* hexagonal B3 Ga1 Os6 (P6̄m2): r2SCAN ΔH_f -0.14 eV atom⁻¹
* orthorhombic O8 W3 (Cmmm): r2SCAN density ρ 8.98 g cm⁻³, formation energy with respect to competing phases 54 meV per atom, cohesive energy (E_coh) 6.47 eV atom⁻¹, electronic density of states at the Fermi level N(E_F) 0.25 per eV per atom
* trigonal Eu1 Ge1 O6 Ta1 (P312), U: 5, valence: 3: r2SCAN+U, with Eu³⁺ and U = 5 eV r2SCAN+U band gap including 4f electrons 2.00 eV
* rhombohedral B12 Nb5 (R3̄m), no spin: r2SCAN volume 9.5 Å³ per atom